DFT results

Bi2AsSb3Se4Te5, sheet, +2.4% uniaxial strain along a shortest lattice vector / CHGNet 0.3.0 (machine-learned potential) / strain energy per atom -0.460 meV/atom / in-plane uniaxial stress (+ tensile, − compressive) 0.123 N/m
PbSnSeTe (space group P4/mmm), -1.5% uniaxial strain parallel to [100] / DFT (PBE) / strain energy per atom 1.217 meV/atom / σ (uniaxial, tension positive) -0.774 GPa
RbKMnF4 (space group I4mm), +3% (100) biaxial strain / SevenNet-0+D3(BJ) (machine-learned potential) / strain energy per atom 7.544 meV/atom / average in-plane normal stress (+ tensile, − compressive) 2.138 GPa
CaMgB8 (space group Pmn21), -0.5% biaxial strain in the (001) plane / PET-OMat-S (machine-learned potential) / strain energy per atom 0.482 meV/atom / average in-plane normal stress (+ tensile, − compressive) -1.679 GPa
Ba2Zr6BCl17 (space group I4/m), -1.2% (110) biaxial strain / DFT (PBEsol) / strain energy per atom 1.921 meV/atom / average in-plane normal stress (+ tensile, − compressive) -0.729 GPa
Fe2PCl, free-standing 2D crystal, -1% uniaxial strain along the shortest lattice vector / PET-OMat-S (machine-learned potential) / strain energy per atom 0.190 meV/atom / in-plane uniaxial stress (+ tensile, − compressive) -0.147 N/m
ZnGa6SiN8 (space group P-42m), under +2.4% shear between [110] and [001] / DFT (PBEsol) / strain energy per atom 2.986 meV/atom / σ_shear 3.584 GPa
Ga2SiTe (space group P3m1), +2% biaxial strain parallel to (0001), zero out-of-plane strain / r2SCAN+rVV10 / strain energy per atom 9.208 meV/atom / average in-plane normal stress (+ tensile, − compressive) 2.833 GPa